DFT results

- HgTeSe2, As substituting for Se in a sheet, 1 in 24: DFT-HSE06 ΔE_sub 0.93 eV
- Au4Sn (I4/m): WC density of states within about 0.4 eV of the Fermi energy 0.297 states/eV per atom
- hexagonal intermetallic MnCo₃Ni₃ (P6₃/m, No. 176): SevenNet-0 (machine-learned potential) bulk modulus 156 GPa
- trigonal magnesium tantalum oxide Mg₃Ta₆O₁₁ (P3̄m1, No. 164), Se_O (next to 4 Ta), 1 in 22: DFT-r2SCAN calculated E_gap (HOMO-LUMO) 0.181 eV
- cubic scandium iridium germanide Sc₄Ir₇Ge₆ (Im3̄m, No. 229), Si_Ge, 1 in 12: DFT-r2SCAN ΔE_sub -0.63 eV
- monoclinic rubidium iron iodide Rb₂FeI₄ (P2₁, No. 4), Va_Rb[0] (7-fold site), 28-atom cell, from the pure elements: r2SCAN+rVV10 (remark: doubtful: it includes the strain energy of another functional's geometry) formation energy 3.23 eV
- delta-WC, Ru_W, 1 in 18: DFT-HSE06 ΔE_sub 1.26 eV
- D019 WIr₃, In_W, 1 in 6: DFT-HSE06 density of states within about 0.4 eV of the Fermi energy 0.334 states/eV per atom
- trigonal Cd₃Hg₃S₄Se₂ (P3m1, No. 156), Va_Cd[0] (next to 3 S and 1 Se), 36-atom cell, from the pure elements: DFT-PBEsol formation energy 3.55 eV
- Sb₂Se₂S, 2D form: DFT-PBEsol calculated band-gap energy 0.82 eV
- BaTiO3 (Amm2), Ru substituting for Ti, 1 in 6: DD-RSH-CAM (remark: doubtful) calculated largest gap near EF 2.277 eV, calculated E_gap (HOMO-LUMO) 2.277 eV; vs measured: undoped BaTiO3 (tetragonal, P4mm): band gap 3.26 eV (298 K)
- monoclinic molybdenum rhenium sulfide MoReS₄ (Pc, No. 7), 2D form, 1 layer: optB88-vdW density of states within about 0.2 eV of the Fermi energy 0.599 states/eV per atom
- rhombohedral hafnium gallium carbide Hf₂GaC (R3̄m, No. 166): PET-MAD-S 1.6 (machine-learned potential) bulk modulus 137 GPa
- Ca2MgPAs (Cmc21): vdW-DF formation energy from the elements -1.20 eV atom⁻¹
- tetragonal intermetallic ZrCoPt₂ (I4/mmm, No. 139): SevenNet-l3i5 (machine-learned potential) frequency of the lowest Γ-point optical mode (negative values denote imaginary frequencies) 100.5 cm⁻¹
- Cd3Zn2S3Se2 (Imm2): DFT-r2SCAN formation energy from the elements -0.83 eV atom⁻¹
- monoclinic Pb₆SeS₃Te₂ (C2, No. 5): DFT-r2SCAN (remark: doubtful) harmonic mean of the directional hole effective masses 0.128 m₀
- hexagonal lanthanum gold aluminum silicide La₃AuAl₃Si₂ (101̄0) surface (P6̄2m, No. 189), 12.5 Å film: DFT-r2SCAN density of states within about 0.2 eV of the Fermi energy 0.376 states/eV per atom
- tetragonal intermetallic Ga₂Sn₂Bi (P4/mbm, No. 127): DFT-r2SCAN density of states within about 0.2 eV of the Fermi energy 0.463 states/eV per atom
- Pd3Zn2Al2 (R-3m), (10-11) surface, 10.8 Å film: DFT (LDA) work function Φ 4.10 eV
- tetragonal aluminum molybdenum oxide Al₂MoO₆ (100) surface (P4₂/mnm, No. 136), 6.7 Å film: HSE12s valence band maximum below the vacuum level 8.58 eV
- orthorhombic ordered AlP₀.₅As₀.₅ (100) surface (Pca2₁, No. 29), 13.6 Å film: PET-OMat-S (machine-learned potential) γ_surf 0.57 J/m²
- V3Ru (Cmcm): r2SCAN+SOC formation energy from the elements -0.34 eV atom⁻¹
- orthorhombic calcium rhodium tin antimonide Ca₂Rh₄Sn₃Sb (C222, No. 21): DFT-r2SCAN unit cell dimension a 6.344 Å, b-axis length 6.345 Å, lattice constant c 10.61 Å
- Ca3Pt4Si2 (C2/m): DFT-PBEsol formation energy from the elements -0.93 eV atom⁻¹
- K3LaF6 (C2/m), Ti substituting for La, 1 in 4: DFT-HSE06 calculated largest gap near EF 4.795 eV, calculated E_gap (HOMO-LUMO) 3.248 eV, net magnetic moment of the simulation cell (spin only) 1 μB, maximum atom-resolved spin moment 0.774 μB
- hexagonal intermetallic CaCuBi (P6₃mc, No. 186), Sn_Bi, 1 in 8: DFT-PBEsol unit cell dimension a 4.574 Å, lattice constant c 7.553 Å, doped-site bond distance d_avg, averaged over the 10 nearest neighbours 3.002 Å, relative change in mean atomic volume -0.599 %
- hexagonal palladium tin silicide Pd₆Sn₂Si (101̄0) surface (P6̄2m, No. 189), 18.0 Å film: DFT-r2SCAN density of states within about 0.2 eV of the Fermi energy 0.263 states/eV per atom
- rhombohedral calcium scandium selenide CaScSe₂ (R3̄m, No. 166): mBEEF calculated band-gap energy 0.00 eV
- monoclinic Zn₂Al₂InMnS₈ (C2/m, No. 12): OFR2 (remark: doubtful: it includes the strain energy of another functional's geometry) mixing energy relative to Zn₂In₃MnS₈ and Zn₂Al₃MnS₈ in the R3̄m structure 11.14 meV atom⁻¹
- tetragonal intermetallic Hf₂Zn₂Ga (100) surface (P4/mbm, No. 127), 6.4 Å film: DFT-PBEsol γ_surf 1.86 J/m²
- tetragonal intermetallic Rh₂ZnIn₅ (001) surface (P4₂/m, No. 84), 10.7 Å film: DFT-PBEsol γ_surf 1.32 J/m²